{"formula": "Ba2InTiS5", "sg": "Cmc21", "xc": "r²SCAN+rVV10", "mean atomic volume [Å³/atom]": 25.0}
{"formula": "TiVCAs", "sg": "P-6m2", "xc": "r²SCAN", "Ti 3d PDOS at E_F (states/eV/Ti atom)": 0.46, "V 3d PDOS at E_F (states/eV/V atom)": 0.62, "C 2p PDOS at E_F (states/eV/C atom)": 0.042, "As 4s PDOS at E_F (states/eV/As atom)": 0.011, "As 4p PDOS at E_F (states/eV/As atom)": 0.17}
{"formula": "Fr2PuF6", "sg": "P-3m1", "xc": "HSE", "theoretical E_gap [eV]": 3.98}
{"formula": "Ce3FeAlS7", "sg": "P63", "xc": "r²SCAN", "average electron effective mass [m_0]": 8.70}
{"formula": "Ni7AlSb2As2", "sg": "I4/mmm", "xc": "r²SCAN", "real part ε_1 of the complex permittivity for 633 nm light": -8.6, "Im(ε) at 633 nm": 19}
{"formula": "Ti3MoIr", "sg": "Cmcm", "xc": "r²SCAN", "Ti–Ir nearest-neighbor distance [angstrom]": 2.64, "Ti–Mo nearest-neighbor distance [angstrom]": 2.64}
{"formula": "ThSbTe", "sg": "P4/nmm", "xc": "r²SCAN+rVV10", "average imaginary part of the interband relative permittivity (800–2500 nm)": 7.3}
{"formula": "CuMn2O4 (copper manganite)", "sg": "I41/amd", "xc": "HSE", "largest sphere-integrated Mn moment magnitude [Bohr magnetons]": 3.35, "largest sphere-integrated Cu moment magnitude [Bohr magnetons]": 0.69}
{"formula": "SrAu6Sn2", "sg": "P4/mmm", "xc": "r²SCAN", "plasma frequency [eV]": 4.92, "Fermi velocity v_F (rms) [×10⁵ m/s]": 8.63, "product of resistivity and mean free path [×10⁻¹⁶ Ω m²]": 18.2, "min. plasma freq. [eV]": 4.35, "maximum plasma frequency [eV]": 5.17, "ρ × λ (best axis) [×10⁻¹⁶ Ω m²]": 16.6}
{"formula": "BaMnF6", "sg": "R-3", "xc": "r²SCAN+U", "Mn NQCC (absolute value) [MHz]": 2.63, "frequency of the uppermost Mn NQR line [MHz]": 0.790, "V_zz(F) [×10²¹ V/m²]": 12.7, "η of the EFG at F": 0.16}
{"formula": "Cs6H2Br3F", "sg": "C2/m", "xc": "r²SCAN+rVV10", "enthalpy of formation [eV/atom]": -1.57}
{"formula": "VMoRu2", "sg": "P4/mmm", "xc": "r²SCAN", "enthalpy of formation [eV/atom]": -0.12}
{"formula": "RbPdRhF6", "sg": "Imma", "xc": "r²SCAN", "average electron effective mass [m_0]": 2.50}
{"formula": "CaLaAsS", "sg": "R3m", "xc": "r²SCAN+rVV10", "La NQCC (absolute value) [MHz]": 10.5, "frequency of the uppermost La NQR line [MHz]": 2.24, "V_zz(As) [×10²¹ V/m²]": 2.47, "η of the EFG at As": 0.00, "As NQCC (absolute value) [MHz]": 18.5, "frequency of the uppermost As NQR line [MHz]": 9.27}
{"formula": "Sr2RhN2", "sg": "I4/mmm", "xc": "HSE", "theoretical E_gap [eV]": 0.00}
{"formula": "La2Ta3Ge4", "sg": "P21/c", "xc": "r²SCAN", "DOS at E_F with SOC [per eV per atom]": 0.52}
{"formula": "Pd4Au3In", "sg": "I4/mmm", "xc": "r²SCAN", "enthalpy of formation [eV/atom]": -0.31}
{"formula": "Fe3Co5", "sg": "Fmmm", "xc": "r²SCAN", "plasma frequency [eV]": 7.56, "Fermi velocity v_F (rms) [×10⁵ m/s]": 6.57, "product of resistivity and mean free path [×10⁻¹⁶ Ω m²]": 7.19, "min. plasma freq. [eV]": 7.52, "maximum plasma frequency [eV]": 7.60, "ρ × λ (best axis) [×10⁻¹⁶ Ω m²]": 7.09}
{"formula": "Pb2TmPaS6", "sg": "R3", "xc": "r²SCAN+rVV10", "remark": "4f levels left out", "formation energy relative to the convex hull [meV atom⁻¹]": 29, "D_calc [g/cm³]": 6.33, "formation energy E_f calculated with spin–orbit coupling (SOC) [eV/atom]": -1.415}
{"formula": "Tm3Ru2Ge3", "sg": "Cmcm", "xc": "r²SCAN", "resistivity × MFP, worst axis [×10⁻¹⁶ Ω m²]": 51.2}
{"formula": "Rh3PtGa2", "sg": "Pmc21", "xc": "r²SCAN", "400–700 nm absorption cross section per volume of a sphere in water in the small-particle limit [μm²/μm³]": 15, "700–1350 nm absorption cross section per volume of a sphere in water in the small-particle limit [μm²/μm³]": 3.5}
{"formula": "SrMg9Pt2", "sg": "I41/amd", "xc": "r²SCAN", "imaginary dielectric function ε_2 (interband only) at 0.5 eV": 115, "imaginary dielectric function ε_2 (interband only) at 0.75 eV": 66, "imaginary dielectric function ε_2 (interband only) at 1 eV": 47, "imaginary dielectric function ε_2 (interband only) at 1.25 eV": 29, "imaginary dielectric function ε_2 (interband only) at 1.5 eV": 21, "imaginary dielectric function ε_2 (interband only) at 2 eV": 13}
{"formula": "Fe2PuCl8", "sg": "C2/m", "xc": "r²SCAN+U+rVV10", "effective mass of holes in the c direction [m_0]": 8.4, "b-axis hole mass m_h,b [m_0]": 29}
{"formula": "TaW5Mo6", "sg": "Immm", "xc": "r²SCAN", "hyperbolic spectral bandwidth Δ(ħω) [eV]": 0.00, "average imaginary part of the interband relative permittivity (800–2500 nm)": 31}